compound; space group; case; functional; remark; result
gas-phase ion-pair formation e⁻ + ZnEt(SH) → ZnEt⁺ + SH⁻ + e⁻; -; -; B2GP-PLYP-D3(BJ)//ωB97X-D3(BJ); not checked against measurements; thermochemical threshold energy at 0 K 8.35 eV
amorphous InZnO_x (In/Zn = 2/1); -; "O atom (neighbours Zn at 1.91 Å (which has 4 O), In at 2.10 Å (6 O), In at 2.10 Å (5 O); 7.5 Å from the defect) at an O vacancy holding two H (charge +1; as two H on metals; the missing O was bonded to 2 In and 2 Zn; nearest metals Zn at 2.1 Å, In at 2.3 Å, In at 2.5 Å, In at 3.0 Å and Zn at 3.3 Å)"; HSE06 on r2SCAN geometries; "a learned potential made the glass; the structure isn't a minimum in HSE06; this form is never the stable one in HSE06"; "net s spin on the atom (in its PAW sphere) 0.001 electrons; net p spin on the atom (in its PAW sphere) 0.041 electrons"
gas-phase reaction Zr(NHMe)(NMe2)3 → ZrH(NMe2)3 + HN=CH2; -; -; PBE0-D3(BJ); not checked against measurements; "reaction enthalpy at 298 K 207.6 kJ/mol; reaction entropy at 298 K and 1 bar 143 J/(mol K)"
rutile SnO2; P42/mnm; Mg on Sn's site, in its lowest form at each charge; HSEsol; not checked against measurements; "relaxation volume (charge -2, Fermi level at the valence band top) 1.7 Å³; relaxation volume (charge -2, Fermi level at the conduction band bottom) -15.4 Å³; slope of the formation energy with tensile biaxial strain in the (001) plane (charge -2, Fermi level at the valence band top) -50 meV/%; slope of the formation energy with tensile strain under uniaxial stress along [100] (charge -2, Fermi level at the valence band top) -10 meV/%"
wurtzite aluminum nitride; P6₃mc, no. 186; B(Al)–Hᵢ, in its lowest form at each charge; DD-r2SCAN; not checked against measurements; "lowest principal value of the elastic dipole (positive if it expands the crystal) (charge -1, Fermi level at the valence band top) -10.4 eV; middle principal value of the elastic dipole (positive if it expands the crystal) (charge -1, Fermi level at the valence band top) -3.2 eV; highest principal value of the elastic dipole (positive if it expands the crystal) (charge -1, Fermi level at the valence band top) 8.3 eV"
isolated neutral S–Ni atom pair; -; lowest electronic state found, relative to the separate atoms; scalar-relativistic CCSD(T); not checked against measurements; "interaction energy (0.5 Å apart) 857.4 eV; interaction energy (0.7 Å apart) 273.3 eV; interaction energy (0.8 Å apart) 152.4 eV; interaction energy (0.9 Å apart) 88.45 eV; interaction energy (1 Å apart) 53.42 eV; interaction energy (1.1 Å apart) 32.51 eV"
aqueous [MoOF(OH)4]²⁻; -; distorted octahedral, doublet; ωB97M-V/SMD//B3LYP-D4 with no outer waters; -; "Wiberg bond order from Mo to F 0.32; Wiberg bond order from Mo to oxo 1.76; lowest Wiberg bond order from Mo to hydroxide 0.54; highest Wiberg bond order from Mo to hydroxide 0.60"
bare Si(100), with buckled dimers (p(2×2)); -; reaction N2H4 → NHNH2* + H* (dissociative adsorption), 1.18 nm² cell; transition-state theory on rev-vdW-DF2//r2SCAN+rVV10; r2SCAN+rVV10 missed its lab check on barriers; "log10 of the rate constant of crossing the barrier in s⁻¹ (from the adsorbed state, 100 °C) 4.9; log10 of the rate constant of crossing the barrier in s⁻¹ (from the adsorbed state, 200 °C) 6.5; log10 of the rate constant of crossing the barrier in s⁻¹ (from the adsorbed state, 300 °C) 7.6; log10 of the rate constant of crossing the barrier in s⁻¹ (from the adsorbed state, 400 °C) 8.3"